## NaMnMoO5 (Cm)
r2SCAN+U results
heat of formation: -1.97 eV/atom

## Hf2SnO6 (Pbcn)
r2SCAN+rVV10 results
heat of formation: -3.19 eV/atom